Formula & Space group & Functional & Mixing enthalpy with respect to C2/m Bi4AsTe4Br and C2/m Bi4AsSe4Br [meV per atom] \\
\hline
Bi4AsTeSe3Br & Cm & PBEsol+D3(BJ) & 5.826 \\